Computed values

compound; case; method; remark; result
adlayer of CH₃C on the Al-terminated (100) surface of NiAl; 1.0 nm² cell; rev-vdW-DF2; not checked against measurements; "adlayer formation energy per adsorbate at 7.0/nm², with gaseous CH₄ and H₂ as reference states 2.00 eV; adlayer formation energy per adsorbate at 8.0/nm², with gaseous CH₄ and H₂ as reference states 2.06 eV"
an adlayer of OH on Al-terminated D023-ZrAl3(110); 1.47 nm² cell; rev-vdW-DF2; not checked against measurements; "adlayer formation energy per adsorbate at 0.7/nm², with gaseous H₂O and H₂ as reference states -1.68 eV; adlayer formation energy per adsorbate at 2.0/nm², with gaseous H₂O and H₂ as reference states -1.67 eV"
an adlayer of atomic C on Al-terminated Ni2Al3(10-11); 1.21 nm² cell; r2SCAN+rVV10//rev-vdW-DF2; "not checked against measurements; lies above a mixture of thinner and denser layers in rev-vdW-DF2"; adlayer formation energy per adsorbate at 5.0/nm², with gaseous CH₄ and H₂ as reference states 1.79 eV
N(CH₃)₂/η2-CuAl(001) (Al/Cu-terminated, b < c < a setting); 1.23 nm² cell; RPBE//rev-vdW-DF2; "not checked against measurements; the surface itself rearranges; may be far too high, as forms that rebuild the surface were set aside"; adlayer energy of formation normalized per adsorbate, 6.5 adsorbates per nm², reference gases CH₄, NH₃ and H₂ 3.18 eV